Compound & Space group & System & Method & Remark & Result \\
\hline
CaCu8As4 & I4/m & (101) surface, 10.7 Å film & DFT (PBEsol) & - & E$_{surf}$ 1.10 J/m^2 \\
chromium nitride & No. 139 & Ti$_{Cr}$, sublattice concentration 1/16 & PET-OMat-S+D3(BJ) (machine-learned potential) & - & substitution energy E$_{sub}$ -2.95 eV \\
Ga$_3$Al$_3$S$_6$TeSe$_2$ & No. 8 & - & DD-r2SCANH & - & calculated energy band gap 1.98 eV \\
L12 PdCu3 & Pm-3m & Ta substituting for Pd, 1 in 8 & r2SCAN+rVV10 & - & substitution energy E$_{sub}$ 1.40 eV \\
ordered Sr$_2$PtCd$_3$Al$_{3.5}$Ga$_{0.5}$ & No. 121 & - & MS1 & doubtful & average DOS within approximately ±0.4 eV of the Fermi level 0.424 states/eV per atom \\
Y$_2$Ge$_3$ (yttrium germanide) & No. 71 & - & DFT (PBEsol) & - & average DOS within approximately ±0.4 eV of the Fermi level 0.369 states/eV per atom \\
cubic FeBaO$_3$ & No. 221 & Cu$_{Fe}$, sublattice concentration 1/7 & DFT (r2SCAN) & doubtful & net spin magnetisation per cell 21 Bohr magnetons \\
ordered In$_{1.5}$Al$_{2.5}$N$_3$P & No. 156 & Mg$_{Al}$ (site 2 of 5), sublattice concentration 1/15 & mBEEF & - & average DOS within approximately ±0.4 eV of the Fermi level 0.071 states/eV per atom \\
Y$_2$Ni$_2$Se (yttrium nickel selenide) & No. 166 & - & hybrid DFT (HSE06) & - & calculated energy band gap 0.00 eV \\
Cs2LiAgBrCl3 & Pmm2 & - & DFT (PBEsol) & - & ΔE$_f$ -1.58 eV/atom \\
MoGeSi & No. 129 & (101)-oriented surface, t$_{film}$ = 12.4 Å & optB88-vdW & doubtful: it includes the strain energy of another functional's geometry & E$_{surf}$ 2.06 J/m^2 \\
intermetallic Ni$_4$Zn & No. 87 & (110)-oriented surface, t$_{film}$ = 7.8 Å & DFT (r2SCAN) & - & average DOS within approximately ±0.2 eV of the Fermi level 0.976 states/eV per atom; degree of spin polarisation around E$_F$ -65.33 %; largest local magnetic moment (spin contribution) 0.780 Bohr magnetons \\
ordered SnSe$_{1.5}$Te$_{0.5}$ & No. 6 & Te$_{Sn}^{0}$ (next to 5 Se and 1 Te), supercell size: 24 atoms & r2SCAN+D3(BJ)-ATM & - & calculated E$_{gap}$ (HOMO-LUMO) 0.170 eV \\
LiCsTeCl$_6$ & No. 149 & - & DFT (PBEsol) & - & compression modulus 13 GPa \\
Ba$_6$GaSb$_2$ (barium gallium antimonide) & No. 157 & H$_{i}^{0}$, supercell size: 27 atoms & optPBE-vdW & - & average DOS within approximately ±0.4 eV of the Fermi level 0.832 states/eV per atom \\
intermetallic Pt$_3$Pd & No. 194 & (0001)-oriented surface, t$_{film}$ = 9.3 Å & r2SCAN+SOC & doubtful & average DOS within approximately ±0.2 eV of the Fermi level 1.614 states/eV per atom \\
HfZr$_2$S$_6$ (hafnium zirconium sulfide) & No. 164 & - & hybrid DFT (HSE06) & - & calculated lowest direct bandgap 1.029 eV \\
intermetallic Sc$_5$Co$_4$Cu & No. 123 & (110)-oriented surface, t$_{film}$ = 6.5 Å & DFT (PBEsol) & - & vacuum work function 3.90 eV \\
InAg$_3$P$_2$O$_8$ & No. 12 & - & DFT (PBEsol) & - & ΔE$_f$ -1.52 eV/atom \\
Pb2CdSTe2 & P-3m1 & - & DFT (r2SCAN) & - & hole effective mass (harmonic mean over directions) 0.588 m_e \\
Nb$_2$Ti$_3$C$_5$ (niobium titanium carbide) & No. 12 & (100)-oriented surface, t$_{film}$ = 8.9 Å & hybrid DFT (HSE06) & - & calculated energy band gap 0.00 eV \\
ordered TaW$_{0.5}$Mo$_{0.5}$C$_2$ & No. 156 & Ta$_{W}^{0}$, 32-atom simulation cell, with respect to the elemental phases & hybrid DFT (HSE06) & doubtful: it includes the strain energy of another functional's geometry & defect formation energy -0.09 eV \\
Au$_2$Cu$_8$Ge (gold copper germanide) & No. 12 & (100)-oriented surface, t$_{film}$ = 12.6 Å & r2SCAN+SOC & - & average DOS within approximately ±0.2 eV of the Fermi level 0.330 states/eV per atom \\
intermetallic Pd$_4$CuNiIn$_6$ & No. 139 & - & DFT (PBEsol) & - & compression modulus 131 GPa \\